{"formula": "m-hafnium dioxide", "case": "complex formed by silicon on the hafnium site and tin on the hafnium site, charge 0, atom: Sn with 6 O at 2.00 to 2.12 Å, part of the defect", "xc": "PBEsol ΔSCF on r2SCAN geometries", "remark": "such values missed their lab check, which had only other elements", "Sn 3d core-level binding energy shift relative to substitutional Sn on the Hf site in charge state 0 [eV]": 0.05}
{"formula": "rutile stannic oxide", "case": "complex formed by a missing oxygen atom and a hydrogen interstitial defect, charge +1, atom: Sn with 5 O at 2.03 to 2.06 Å and 1 H at 2.12 Å, 2.1 Å from the defect", "xc": "r2SCAN ΔSCF", "remark": "such values missed their lab check, which had only other elements; the H fills the vacancy", "Sn 3d XPS chemical shift relative to the defect-free host [eV]": 0.59, "initial-state contribution to the Sn 3d core-level shift relative to the perfect crystal [eV]": 0.74, "final-state contribution to the Sn 3d core-level shift relative to the perfect crystal [eV]": -0.15}
{"formula": "diamond cubic silicon", "sg": "Fd-3m, No. 227", "case": "complex formed by a substitutional antimony atom and a substitutional tin atom, charge +1, atom: Sn with 3 Si at 2.52 Å and 1 Sb at 2.74 Å, part of the defect", "xc": "PBEsol ΔSCF on r2SCAN geometries", "remark": "such values missed their lab check, which had only other elements; one k-point can split like atoms by about 0.3 eV", "Sn 3d core-level binding energy shift relative to substitutional Sn on the Si site in charge state 0 [eV]": 0.53}
{"formula": "α-quartz SiO2", "sg": "P3221", "case": "S on O's site next to Sn on Si's site, charge 0, atom: Sn with 3 O at 1.92 to 1.94 Å and 1 S at 2.31 Å, part of the defect", "xc": "PBEsol ΔSCF on r2SCAN geometries", "remark": "such values missed their lab check, which had only other elements", "Sn 3d core-level binding energy shift relative to substitutional Sn on the Si site in charge state 0 [eV]": -0.33}
{"formula": "monoclinic IGZO", "sg": "P2/m, No. 10", "case": "complex formed by tin on the gallium site and an oxygen interstitial, Ga and Zn ordered in rows, charge -1, atom: Sn with 6 O at 1.93 to 2.17 Å, part of the defect", "xc": "PBEsol ΔSCF on r2SCAN geometries", "remark": "such values missed their lab check, which had only other elements", "Sn 3d core-level binding energy shift relative to substitutional Sn on the Ga site in charge state +1 [eV]": -1.56}